DFT results

Formula  Space group  System  Theory  Binding energy Eb of the lowest-energy direct exciton [eV]  RI at 589 nm (incl. excitons)
wolframite-type GaTaO4  P2/c  +2% biaxial strain in the (010) plane  HSE06+BSE  0.569  2.277